Simulation summary

(100)-oriented orthorhombic HfPtGe2 surface (space group Pmn21, No. 31), slab thickness = 7.7 Å by DFT-PBE → mean distance to the nearest neighbour 2.616 Å, distance between the film's outermost nuclei 6.190 Å, shortest distance between two atoms 2.457 Å